Simulation summary

Task: estimate the hybrid DFT (HSE06) result for neutral yttrium on the sodium site (site 1 of 2) in Na₂YScSe₄ (P2/m, no. 10) (supercell of 32 atoms).
Answer: calculated largest energy gap near the Fermi level 2.125 eV and calculated highest occupied to lowest unoccupied eigenvalue gap 0.000 eV

Q: What does DFT-PBEsol give for the (0 0 1) face of gallium antimonide (P4₂/mnm, no. 136) (4.3 Å thick film)?
A: The ionization energy is 5.23 eV.
Experiment gives GaSb (F-43m) an ionisation energy of 4.8 eV (photoemission threshold).

Task: estimate the HISS result for WNi₄ (C2/m, no. 12) (remark: doubtful: it relaxed to a cell whose proportions differ from the given one's by over 8%).
Answer: calculated band gap Eg 0.00 eV

Q: What does DFT-PBEsol give for V substituting for Nb in PbNbF6 (Fm-3m) (1 in 4)?
A: The ΔE_sub is -0.69 eV.

Task: estimate the DFT (r2SCAN) result for the (010) surface of Sc6SiS5 (C2/m) (16.5 Å film).
Answer: work function 2.87 eV

Task: estimate the hybrid DFT (HSE06) result for neutral boron at an interstitial site in YbSi₃ (I4/mmm, no. 139) (supercell of 64 atoms).
Answer: N(E) within ~0.4 eV of EF 0.308 states/eV per atom

Q: What does hybrid DFT (HSE06) give for a neutral gallium vacancy (next to 3 P and 1 Sb) in Ga₄P₂AsSb (Pm, no. 6) (supercell of 32 atoms)?
A: The calculated largest energy gap near the Fermi level is 0.473 eV and the calculated highest occupied to lowest unoccupied eigenvalue gap is 0.000 eV.

Task: estimate the DFT (LDA) result for a neutral N vacancy (site 3 of 3) in In3Al2N5 (R-3m) (40-atom cell, from the pure elements) (remark: doubtful: it includes the strain energy of another functional's geometry).
Answer: ΔEf 2.93 eV